amorphous InGaZnO4, O atom (neighbours Ga at 1.88 Å (which has 4 O), Ga at 1.96 Å (4 O), In at 2.16 Å (6 O), In at 2.44 Å (4 O); 4.36 Å from the defect) at an O vacancy holding one H (charge 0; as H on metal; the missing O was bonded to 1 Ga and 2 Zn; nearest metals Ga at 1.7 Å, Zn at 2.1 Å, In at 2.6 Å, Zn at 3.0 Å and Zn at 3.4 Å); r2SCAN (remark: a learned potential made the glass; this form is never the stable one in HSE06); net s spin on the atom (in its PAW sphere): 0.009 electrons; net p spin on the atom (in its PAW sphere): 0.052 electrons
otherwise H-covered Si(001)-2×1 with unrebonded SB steps, reaction Br* + H* → HBr(g) (recombinative desorption) at two neighbouring atoms of a step's edge (Si-Br and Ge-H), 4.73 nm² cell; RPBE//r²SCAN+rVV10 (remark: r2SCAN+rVV10 missed its lab check on barriers; a spin crossing wasn't calculated; a state with two lone dangling bonds may have a lower, spin-polarized form; its electronic state is in doubt; no saddle was found); activation barrier: 2.22 eV
clean (100) surface of copper, etch step HF(g) → F (on 2 Cu) + H (on 2 Cu) (HF breaking its H-F bond), 1.01 nm² supercell; r²SCAN+rVV10 (remark: not checked against measurements); adsorption energy before reaction (negative if bound): -0.25 eV; reaction energy (from the separated reactants to the product): -0.75 eV
adsorbate-free Ru(0001), band of the C-H stretch of CH3 bonded to Ru and Si (the 2nd highest in wavenumber of 3 such; one mode per cell) at the reacting site before the step Cl* + SiMe3* → SiMe3Cl (earlier: SiMe3Cl dissociates at its bond to Cl), 1.0 nm² surface cell; rev-vdW-DF2 (remark: not checked against measurements); infrared intensity (per cell, field normal to the surface): 0.1 km/mol
H/4H-SiC(0001) at a coverage of one H on every surface Si site, etch step (*C)3SiF + HF(g) → (*C)2SiF2 + *CH (HF breaking the Si-C back bond), cell area 0.98 nm²; RPBE//r²SCAN+rVV10 (remark: r2SCAN+rVV10 missed its lab check on barriers; on the hexagonally stacked one of this polytype's two terraces); activation barrier (from the adsorbed state): 2.92 eV; transition-state energy (relative to the separated reactants): 2.84 eV; reverse barrier: 1.43 eV
RuAl(110) (clean surface), C atom (bonded to 2 O and C, and to Ru of the surface) of intact adsorbed acetic acid, θ = 1.00 nm⁻²; PBEsol ΔSCF on r²SCAN+rVV10 geometries (remark: its lab check passed, but had no case like this); core-level C 1s binding energy (from the Fermi level, calibrated to one measured line): 286.97 eV
amorphous SiO2 with 4.1 OH per nm², reaction O-H* + Hf(MeCp)2Me(OMe) → O-Hf(MeCp)2(OMe)* + CH4 (Hf(MeCp)2Me(OMe) = methoxo(methyl)bis(methylcyclopentadienyl)hafnium) at a full inhibitor layer of trimethoxy(propyl)silane (bound by Si(nPr)(OMe)3 + H* → SiC5H13O2* + CH4O; 2.8 per nm²), less one molecule per cell,, 1.45 nm² cell; r²SCAN+rVV10 (remark: not checked against measurements; one patch of a glass that a learned potential made; the separated products may be too high; the slab has a lower form); reaction energy (from the separated reactants to the separated products): -1.73 eV
tetragonal (P42/nmc) ZrO2 with Ca on 3.12% of the cation sites and compensating vacancies on 1.56% of the O sites, clamped to the polar phase's (001) plane at -1% biaxial strain, in its own lowest orientation, one quasi-random Zr31CaO63 cell; r²SCAN+rVV10 (remark: not checked against measurements); shortest edge of the pseudocubic cell: 5.014 Å; middle edge of the pseudocubic cell: 5.107 Å; longest edge of the pseudocubic cell: 5.220 Å